First-principles data

Formula & Space group & Functional & Density of states N(E) averaged over approximately E_F ± 0.2 eV [states/eV per atom] & Degree of spin polarisation around E_F [%] & Maximum atom-resolved spin moment [μ_B] \\
\hline
Fe3In & Pm-3m & HISS & 0.651 & -64.65 & 3.118 \\